DFT results

## HfS2 (P-3m1) with As on 2.08% of the S sites (6.2×10²⁰ cm⁻³), bulk layered crystal, periodic array of neutral dopants, at the undoped r2SCAN+rVV10 lattice, no spin-orbit coupling
TASK on r2SCAN+rVV10 geometries results
remark: not checked against measurements; the valence band edge is ill-defined
computed center of gravity of the majority-spin in-gap impurity band relative to the valence-band maximum: 0.07 eV
computed in-gap impurity band minimum above the VBM (majority spin): -0.03 eV
computed top of the majority-spin in-gap impurity band relative to the VBM: 0.18 eV
occupied fraction of the impurity-derived majority-spin gap states: 100 %
proportion of the impurity-induced majority-spin gap states residing on arsenic: 21 %
proportion of the impurity-induced majority-spin gap states on the arsenic atom's nearest neighbours: 10 %

## corundum (Al$_{2}$O$_{3}$), zirconium-for-aluminum substitution neighboring an interstitial hydrogen atom, in its lowest form at each charge
r²SCAN results
remark: the pair may not be bound; not checked against measurements
relaxation volume at charge +2, Fermi level at the top of the valence band: 17.0 Å3
ΔV$_{rel}$ (q = +2, E$_{F}$ = E$_{C}$): 32.9 Å3
dΔE_f/dε for (001) in-plane biaxial strain (positive in tension), q = +2, ε$_{F}$ = 0 at the VBM: -163 meV/%
strain derivative of the defect formation energy for uniaxial stress along [100] (tensile strain positive), charge state +2, E$_{F}$ at the VBM, minimum over defect orientations: -85 meV/%
max ∂E$_{form}$/∂ε for [100] uniaxial stress, tension positive, maximum taken over orientations, charge state q = +2, ε$_{F}$ = VBM: -7 meV/%